DFT results

With HSE06-D3(BJ)//r2SCAN+rVV10 with a ωB97M-V cluster correction, we obtain for the etch step (*O)3SiF + HF(g) + iPrOH(g) → (*O)2SiF2 + *OH + CH3(CH(CH3)(OH))(g) (HF breaking the Si-O back bond, with iPrOH as the proton's relay) on hydroxylated (101) face of α-cristobalite (SiO2) bearing 4.9 Q³ silanols per nm² (1.63 nm² cell) (remark: not checked against measurements) an E(slab with both reactants co-adsorbed) − E(slab) − ΣE(isolated molecules) of -1.37 eV, a reaction energy ΔE_r (free reactants → free products) of 0.15 eV and an energy of the adsorbed products relative to the separated reactants of -0.59 eV.

Calculations on the etch step (*Si)2(*SiH)SiH + HF(g) + H2O(g) → (*Si)2SiHF + *SiH2 + H2O(g) (HF breaking the Si-Si dimer bond, with H2O as the proton's relay) on Si(100)-(2×1), with one H on each dimer atom (1.18 nm² cell) with ωB97M-V//r2SCAN+rVV10 (remark: not checked against measurements) yield an initial-state coadsorption energy E_coads for both molecules (negative values indicate binding) of -0.67 eV, a reaction energy ΔE = E(separated products) − E(separated reactants) of -1.29 eV, a reaction energy before product desorption, relative to the separated reactants of -1.55 eV and a product desorption energy of 0.26 eV.

Calculations on the etch step (*N)2(*NH)Si(OH) + HF(g) + HF(g) → (*N)2SiF(OH)···*NH2 + HF(g) (HF adding across the Si-N back bond (to *NH), with a second HF as the proton's relay) on β-Si3N4(0001) with OH and NH coverages of 6.0 and 6.0 nm⁻² (1.50 nm² cell) with HSE06-D3(BJ)//r2SCAN+rVV10 with a ωB97M-V cluster correction (remark: not checked against measurements; the surface is metastable, as it has a lower form) yield an E(slab with both reactants co-adsorbed) − E(slab) − ΣE(isolated molecules) of -1.08 eV, a reaction energy ΔE_r (free reactants → free products) of 0.46 eV, an energy of the adsorbed products relative to the separated reactants of -0.12 eV and a desorption energy of the gas-phase product of 0.58 eV.